According to DFT-r2SCAN, the P-N pair (P<sub>C</sub>–N<sub>i</sub>) in 4H-SiC (P6<sub>3</sub>mc, no. 186) (4H structure, charge state 0, at the carbon site coordinated by 4 silicon atoms at 1.88 to 1.90 Å) (remark: such values missed their lab check) has an initial-state C 1s binding-energy shift from the perfect crystal (one atom 4.1 Å from the defect's centre, the higher in value of 2 sorts there) of -0.07 eV. According to DFT-r2SCAN, Ge on C's site next to N on C's site in C (Fd-3m) (charge -1) (remark: such values missed their lab check) has an initial-state C 1s binding-energy shift from the perfect crystal (mean over 2 atoms 1.9 Å from the defect's centre) of -0.17 eV, an initial-state C 1s binding-energy shift from the perfect crystal (one atom 2.1 Å from the defect's centre) of -1.98 eV, an initial-state C 1s binding-energy shift from the perfect crystal (one atom 2.2 Å from the defect's centre) of -3.88 eV, an initial-state C 1s binding-energy shift from the perfect crystal (mean over 2 atoms 2.3 Å from the defect's centre) of -1.67 eV, an initial-state C 1s binding-energy shift from the perfect crystal (mean over 2 atoms 2.5 Å from the defect's centre) of -0.84 eV and an initial-state C 1s binding-energy shift from the perfect crystal (mean over 2 atoms 2.6 Å from the defect's centre) of -0.51 eV.